At the GGA-PBEsol level, KYNi3As3O (space group P4/nmm) shows a smallest principal value of the plasma frequency tensor of 0.39 eV, an ωp (maximum over directions) of 5.17 eV, an rms Fermi velocity of 4.73 10⁵ m/s, a ρ0λ of 13.5 10⁻¹⁶ Ω m², a (ρλ)_min (best transport axis) of 9.0 10⁻¹⁶ Ω m² and a current spin polarization (I_maj − I_min)/(I_maj + I_min) of 0.0 %. At the r²SCAN level, CsCo2As2 (space group I4/mmm) shows a smallest principal value of the plasma frequency tensor of 1.17 eV, an ωp (maximum over directions) of 3.61 eV, an rms Fermi velocity of 4.68 10⁵ m/s, a ρ0λ of 25.9 10⁻¹⁶ Ω m², a (ρλ)_min (best transport axis) of 18.2 10⁻¹⁶ Ω m² and a ρ0λ along the worst transport axis of 176.2 10⁻¹⁶ Ω m². According to r²SCAN, La2NH (space group R-3m) has a smallest principal value of the plasma frequency tensor of 2.49 eV, an ωp (maximum over directions) of 3.39 eV, an rms Fermi velocity of 3.93 10⁵ m/s, a ρ0λ of 20.7 10⁻¹⁶ Ω m², a (ρλ)_min (best transport axis) of 17.6 10⁻¹⁶ Ω m² and a ρ0λ along the worst transport axis of 31.8 10⁻¹⁶ Ω m². According to r²SCAN, ordered Ba0.5Sr0.5 (space group Pm-3m) has a smallest principal value of the plasma frequency tensor of 2.31 eV, an ωp (maximum over directions) of 2.31 eV, an rms Fermi velocity of 3.11 10⁵ m/s, a ρ0λ of 31.3 10⁻¹⁶ Ω m², a (ρλ)_min (best transport axis) of 31.3 10⁻¹⁶ Ω m² and a ρ0λ along the worst transport axis of 31.3 10⁻¹⁶ Ω m². At the GGA-PBEsol level, Ti2Pd3Pt3 (space group P63/mmc) shows a smallest principal value of the plasma frequency tensor of 1.17 eV, an ωp (maximum over directions) of 1.49 eV, an rms Fermi velocity of 2.41 10⁵ m/s, a ρ0λ of 79.3 10⁻¹⁶ Ω m², a (ρλ)_min (best transport axis) of 64.1 10⁻¹⁶ Ω m² and a ρ0λ along the worst transport axis of 150.4 10⁻¹⁶ Ω m². At the r2SCAN+rVV10 level, Mg2NiPtSb2 (space group P-4m2) shows a smallest principal value of the plasma frequency tensor of 4.91 eV, an ωp (maximum over directions) of 5.60 eV, an rms Fermi velocity of 7.42 10⁵ m/s, a ρ0λ of 13.4 10⁻¹⁶ Ω m², a (ρλ)_min (best transport axis) of 12.5 10⁻¹⁶ Ω m² and a ρ0λ along the worst transport axis of 15.6 10⁻¹⁶ Ω m². At the GGA-PBEsol level, ScCoP (space group Pnma) shows a smallest principal value of the plasma frequency tensor of 2.06 eV, an ωp (maximum over directions) of 2.79 eV, an rms Fermi velocity of 1.94 10⁵ m/s, a ρ0λ of 17.1 10⁻¹⁶ Ω m², a (ρλ)_min (best transport axis) of 13.3 10⁻¹⁶ Ω m² and a ρ0λ along the worst transport axis of 23.9 10⁻¹⁶ Ω m². At the GGA-PBE level, Zr2BTe (space group P63/mmc) shows a smallest principal value of the plasma frequency tensor of 3.23 eV, an ωp (maximum over directions) of 4.00 eV, an rms Fermi velocity of 4.17 10⁵ m/s, a ρ0λ of 15.6 10⁻¹⁶ Ω m², a (ρλ)_min (best transport axis) of 13.9 10⁻¹⁶ Ω m² and a ρ0λ along the worst transport axis of 21.0 10⁻¹⁶ Ω m². At the r²SCAN level, Ni2Po2Cl (space group R-3m) shows a smallest principal value of the plasma frequency tensor of 1.09 eV, an ωp (maximum over directions) of 4.23 eV, an rms Fermi velocity of 5.05 10⁵ m/s, a ρ0λ of 20.5 10⁻¹⁶ Ω m², a (ρλ)_min (best transport axis) of 14.2 10⁻¹⁶ Ω m² and a ρ0λ along the worst transport axis of 189.1 10⁻¹⁶ Ω m². According to GGA-PBEsol, Nb8Pd (space group Fmmm) has a smallest principal value of the plasma frequency tensor of 4.07 eV, an ωp (maximum over directions) of 7.74 eV, an rms Fermi velocity of 4.78 10⁵ m/s, a ρ0λ of 6.6 10⁻¹⁶ Ω m², a (ρλ)_min (best transport axis) of 4.3 10⁻¹⁶ Ω m² and a ρ0λ along the worst transport axis of 14.0 10⁻¹⁶ Ω m². According to r²SCAN, CaZn3 (space group P63/mmc) has a smallest principal value of the plasma frequency tensor of 5.21 eV, an ωp (maximum over directions) of 6.53 eV, an rms Fermi velocity of 7.90 10⁵ m/s, a ρ0λ of 12.5 10⁻¹⁶ Ω m², a (ρλ)_min (best transport axis) of 9.9 10⁻¹⁶ Ω m² and a ρ0λ along the worst transport axis of 14.3 10⁻¹⁶ Ω m². At the GGA-PBEsol level, PaIrGa2 (space group Cmcm) shows a smallest principal value of the plasma frequency tensor of 1.31 eV, an ωp (maximum over directions) of 1.80 eV, an rms Fermi velocity of 2.17 10⁵ m/s, a ρ0λ of 45.0 10⁻¹⁶ Ω m², a (ρλ)_min (best transport axis) of 36.9 10⁻¹⁶ Ω m² and a ρ0λ along the worst transport axis of 56.4 10⁻¹⁶ Ω m². At the GGA-PBE level, Fe2RhGe (space group F-43m) shows a smallest principal value of the plasma frequency tensor of 4.36 eV, an ωp (maximum over directions) of 4.36 eV, an rms Fermi velocity of 4.86 10⁵ m/s, a ρ0λ of 13.9 10⁻¹⁶ Ω m², a (ρλ)_min (best transport axis) of 13.9 10⁻¹⁶ Ω m² and a ρ0λ along the worst transport axis of 13.9 10⁻¹⁶ Ω m². At the GGA-PBEsol level, LuCo3B2 (space group P6/mmm) shows a smallest principal value of the plasma frequency tensor of 2.19 eV, an ωp (maximum over directions) of 7.09 eV, an rms Fermi velocity of 4.12 10⁵ m/s, a ρ0λ of 11.0 10⁻¹⁶ Ω m², a (ρλ)_min (best transport axis) of 4.7 10⁻¹⁶ Ω m² and a ρ0λ along the worst transport axis of 35.1 10⁻¹⁶ Ω m². According to r²SCAN, LiCaPb (space group P-6m2) has a smallest principal value of the plasma frequency tensor of 2.59 eV, an ωp (maximum over directions) of 2.60 eV, an rms Fermi velocity of 4.55 10⁵ m/s, a ρ0λ of 35.0 10⁻¹⁶ Ω m², a (ρλ)_min (best transport axis) of 33.6 10⁻¹⁶ Ω m² and a ρ0λ along the worst transport axis of 38.4 10⁻¹⁶ Ω m². According to r²SCAN, CsCu4P2 (space group Cmmm) has a smallest principal value of the plasma frequency tensor of 1.20 eV, an ωp (maximum over directions) of 4.97 eV, an rms Fermi velocity of 6.31 10⁵ m/s, a ρ0λ of 20.0 10⁻¹⁶ Ω m², a (ρλ)_min (best transport axis) of 13.9 10⁻¹⁶ Ω m² and a ρ0λ along the worst transport axis of 111.3 10⁻¹⁶ Ω m².